DFT results

## Ba incorporated in a 10-nanometer Al$_7$Ga$_{14}$In$_{15}$N$_{36}$ film
HSE06 configuration-coordinate curves, with band edges from PBE+U shifted to HSE06 results
electron capture barrier: 0.108 eV

## 8-nm-thick Ga$_{19}$In$_{17}$N$_{36}$ containing Ca–P pairs
HSE06 configuration-coordinate curves, with band edges from PBE+U shifted to HSE06 results
electron capture barrier: 0.114 eV

## Ba incorporated in a 8-nanometer Al$_5$Ga$_{17}$In$_{14}$N$_{36}$ film
HSE06 configuration-coordinate curves, with band edges from PBE+U shifted to HSE06 results
electron capture barrier: 0.113 eV

## Ba incorporated in a 30-nanometer Al$_6$Ga$_{14}$In$_{16}$N$_{36}$ film
HSE06 configuration-coordinate curves results
electron capture barrier: 0.0665 eV

## Ba incorporated in a 4-nanometer Ga$_{23}$In$_{13}$N$_{36}$ film
HSE06 configuration-coordinate curves, with band edges from PBE+U shifted to HSE06 results
electron capture barrier: 0.0953 eV

## Sr incorporated in a 5-nanometer Ga$_{19}$In$_{17}$N$_{36}$ film
HSE06 configuration-coordinate curves, with band edges from PBE+U shifted to HSE06 results
electron capture barrier: 0.0780 eV

## Hg incorporated in a 10-nanometer Ga$_{18}$In$_{18}$N$_{36}$ film
HSE06 configuration-coordinate curves results
electron capture barrier: 0.326 eV